{"compound": "Fe1 Ru1 Sc1", "space_group": "Imma", "method": "r²SCAN + spin-orbit coupling", "orbital moment of Fe for a-axis magnetisation [μ_B]": 0.054, "orbital moment of Ru for a-axis magnetisation [μ_B]": 0.011, "Fe orbital moment for magnetization along the c axis [μ_B]": 0.051, "Ru orbital moment for magnetization along the c axis [μ_B]": 0.022}
{"compound": "Au1 F6 Sr2", "space_group": "Cmce", "method": "r2SCAN", "magnitude of e²qQ/h at the Au site [MHz]": 27.4, "maximum gold nuclear quadrupole resonance (NQR) frequency [MHz]": 14.4}
{"compound": "Ga2 Mn1 Sc6", "space_group": "P-62m", "method": "r2SCAN", "mean spins by Hirshfeld partitioning (Mn) [μB]": 3.46}
{"compound": "Ag2Sb3Te3Se2", "space_group": "I4/mmm", "method": "r²SCAN+rVV10", "daylight transmission at 10 nm thickness [%]": 23}
{"compound": "Cr7 O12 Ti1", "space_group": "P1", "method": "r2SCAN", "Curie transition temperature [K]": 206, "T_ord (mean field) [K]": 329, "Curie-Weiss temperature θCW [K]": -164, "magnon band width [meV]": 230, "spin-wave stiffness coefficient [meV Å²]": 828, "exchange stiffness parameter [pJ/m]": 3.4}
{"compound": "Cs4 F12 Hg3 Na1", "space_group": "Im-3m", "method": "r2SCAN", "Hg-site field-gradient asymmetry parameter": 0.00, "magnitude of e²qQ/h at the Hg site [MHz]": 99.0, "maximum mercury nuclear quadrupole resonance (NQR) frequency [MHz]": 49.5}
{"compound": "monoclinic yttrium oxytungstate", "system": "hole-type charge carriers", "method": "r²SCAN + spin-orbit coupling", "remark": "The holes are so heavy that they may hop rather than move in bands, which the calculation assumes", "(PF/τ)_max (300 K) [×10¹⁰ W/(m K² s)]": 9.8, "(PF/τ)_max (600 K) [×10¹⁰ W/(m K² s)]": 13, "(PF/τ)_max (900 K) [×10¹⁰ W/(m K² s)]": 13}
{"compound": "Lu2 N1 S1", "space_group": "P6_3/mmc", "method": "r2SCAN", "daylight transmission at 10 nm thickness [%]": 52}